According to DFT-r2SCAN, LiSnAs [R-3m] (-3% biaxial strain in the (10-10) plane) has a strain along the (101̄0) plane normal of 1.984 %. At the DFT-r2SCAN level, rhombohedral Al4C3 [R-3m] (-1% biaxial strain in the (10-10) plane) shows a strain along the (101̄0) plane normal of 0.516 %. According to DFT-r2SCAN, intermetallic NiPt [R3̄m] (+0.75% biaxial strain in the (10-10) plane) has a strain along the (101̄0) plane normal of -0.590 %. At the DFT-r2SCAN level, Ga₃In₂As₂Sb₃ [R3m] (-1% biaxial strain in the (10-10) plane) shows a strain along the (101̄0) plane normal of 0.753 %. At the DFT-HSE06 level, LiLaSTe [R3̄m] (-0.75% biaxial strain in the (10-10) plane) shows a strain along the (101̄0) plane normal of 0.697 %. According to DFT-r2SCAN, InAl4N2P3 [R3m] (+3% biaxial strain in the (10-10) plane) has a strain along the (101̄0) plane normal of -2.107 %. At the DFT-r2SCAN level, the strontium zinc oxide SrZnO₂ [R3̄m] (+2% biaxial strain in the (10-10) plane) shows a strain along the (101̄0) plane normal of -2.134 %. At the DFT-HSE06 level, Pb₃Mg₂S₃Se₂ [R3̄m] (+2% biaxial strain in the (10-10) plane) shows a strain along the (101̄0) plane normal of -1.728 %. At the DFT-HSE06 level, Zn2Ga2O5 [R3m] (+3% biaxial strain in the (10-10) plane) shows a strain along the (101̄0) plane normal of -3.043 %. According to DFT-r2SCAN, 3R-AlCuO₂ (+3% biaxial strain in the (10-10) plane) has a strain along the (101̄0) plane normal of -1.497 %. At the DFT-r2SCAN level, LaBN₂ [R3̄m] (-0.75% biaxial strain in the (10-10) plane) shows a strain along the (101̄0) plane normal of 0.663 %. At the DFT-r2SCAN level, intermetallic Sc₄Au₃In [R3̄m] (+2% biaxial strain in the (10-10) plane) shows a strain along the (101̄0) plane normal of -1.839 %. At the DFT-r2SCAN level, the niobium gold carbide Nb₂AuC [R3̄m] (+1% biaxial strain in the (10-10) plane) shows a strain along the (101̄0) plane normal of -0.841 %. According to DFT-r2SCAN, the indium gallium nitride InGaN₂ [R3̄m] (+0.8% biaxial strain in the (10-10) plane) has a strain along the (101̄0) plane normal of -0.608 %. According to DFT-r2SCAN, the gallium aluminum nitride GaAlN₂ [R3m] (+1% biaxial strain in the (10-10) plane) has a strain along the (101̄0) plane normal of -0.599 %. At the DFT-r2SCAN level, Hg2Zn3S2Te3 [R3m] (+0.5% biaxial strain in the (10-10) plane) shows a strain along the (101̄0) plane normal of -0.511 %. According to DFT-HSE06, Cd₃Mg₂S₄Se [R3m] (+1.5% biaxial strain in the (10-10) plane) has a strain along the (101̄0) plane normal of -1.510 %. At the DFT-PBEsol level, Zn₂Mg₃Se₂Te₃ [R3m] (+1% biaxial strain in the (10-10) plane) shows a strain along the (101̄0) plane normal of -0.925 %. At the DFT-r2SCAN level, the indium aluminum nitride InAlN₂ [R3m] (+3% biaxial strain in the (10-10) plane) shows a strain along the (101̄0) plane normal of -2.146 %.